First-principles data

At the PBEsol level, a neutral native selenium interstitial in spinel CdCr2Se4 (#227) (28-atom cell, from the pure elements) shows a ΔEf of 1.65 eV.